Computed values

compound, symmetry, system, method, remark, surface energy per unit area [J m-2]
L12 La3In, Pm-3m, "(111) surface, 11.7 Å film", r2SCAN, -, 0.8
TlBiTe2, R-3m, "(10-10) surface, 7.9 Å film", WC, doubtful: it includes the strain energy of another functional's geometry, 0.4
rhombohedral HgZnTe2, R3m, "(11-20) surface, 6.7 Å film", MACE-MPA-0 (machine-learned potential), -, 0.1
In4NP3, R3m, "(11-20) surface, 4.1 Å film", SevenNet-l3i5 (machine-learned potential), -, 0.4
monoclinic HfTiO4, P21/m, "(010) surface, 7.7 Å film", r2SCAN, doubtful: it includes the strain energy of another functional's geometry, 0.6
monoclinic Ru2PtNi, C2/m, "(010) surface, 6.7 Å film", r2SCAN+rVV10, doubtful: it includes the strain energy of another functional's geometry, 3.0
L12 Fe3Pt, Pm-3m, "(111) surface, 6.4 Å film", WC, doubtful: it includes the strain energy of another functional's geometry, 2.5
orthorhombic CaZrSi2, Amm2, "(010) surface, 8.2 Å film", MACE-MPA-0 (machine-learned potential), -, 1.4